[DFT-LDA] ZrO2:(Al,Cl) in the polar Pca2₁ phase, 6.25% cation-site Al and 3.12% anion-site Cl, stress-free, one quasi-random Zr30Al2O62Cl2 cell (remark: not checked against measurements): tr(ε∞)/3 = 5.40
[HSE06 hybrid DFT] charge-compensated Ho-doped tetragonal Hf0.5Zr0.5O2 (P42/nmc) with Ho on 12.5% of cation sites and vacancies on 3.12% of O sites, stress-free, one quasi-random Hf14Zr14Ho4O62 cell (remark: not checked against measurements; the tetragonal cell is distorted, and is tetragonal only on average): tr(ε∞)/3 = 4.47